Calculated properties

[HSE06 ΔSCF on r²SCAN geometries] monoclinic zirconia (P2₁/c, #14), nearest-neighbor Nb_Zr–Y_Zr pair, charge 0, atom: Nb with 7 O at 1.89 to 2.27 Å, part of the defect (remark: such values missed their lab check, which had only other elements): Nb 3d binding energy minus that of niobium substituting for zirconium in charge state +1 = -0.27 eV